DFT results

- Si3≡Si• center with its central Si replaced by B near the interface between HfSiO4 and Si(001), 0.6 Å into the Si from interface 2, the lower (001) face of Si against HfSiO4: DFT-r2SCAN (remark: one site in one model; shallow levels aren't counted) stable charge state at the Si VBM 0.00 e, stable charge state with the Fermi level at the conduction band minimum of Si -1 e